| Formula | Space group | Case | Theory | Result |
|---|---|---|---|---|
| Co₄VHf | F-43m | Sc_Hf, substituted fraction x = 1/4 | PBEsol+DMFT | largest lasting moment of a d shell in the paramagnet 0.747 μB; largest instantaneous moment of a d shell 2.102 μB |
| tetragonal strontium hafnate | I4/mcm | Cu_Hf, substituted fraction x = 1/6 | PBEsol+DMFT | largest lasting moment of a d shell in the paramagnet 0.239 μB; largest instantaneous moment of a d shell 0.971 μB |
| Al₃CuCo₃Ru | P4mm | V_Al× (next to 9 Al, 1 Co and 4 Ru), 32-atom simulation cell | PBEsol+DMFT | largest lasting moment of a d shell in the paramagnet 1.316 μB; largest instantaneous moment of a d shell 1.745 μB |
| MgTiFe4 | F-43m | - | PBEsol+DMFT | largest lasting moment of a d shell in the paramagnet 1.195 μB; largest instantaneous moment of a d shell 2.104 μB |
| ordered Fe₂CoSi₀.₂₅Ge₀.₇₅ | P-43m | - | PBEsol+DMFT | largest lasting moment of a d shell in the paramagnet 2.489 μB; largest instantaneous moment of a d shell 2.703 μB |
| Pt₃Co | Pm-3m | Mg_Pt, substituted fraction x = 1/24 | PBEsol+DMFT | largest lasting moment of a d shell in the paramagnet 1.716 μB; largest instantaneous moment of a d shell 1.953 μB |
| NiZr₂P₂(10-10) surface | P6₃/mmc | slab thickness = 6.5 Å | PBEsol+DMFT | largest lasting moment of a d shell in the paramagnet 0.070 μB; largest instantaneous moment of a d shell 1.024 μB; mass enhancement of the quasiparticles 1.089 |
| Al₃CuIr₂Ru₂ | R-3m | - | PBEsol+DMFT | largest lasting moment of a d shell in the paramagnet 0.194 μB; largest instantaneous moment of a d shell 1.447 μB; mass enhancement of the quasiparticles 1.183 |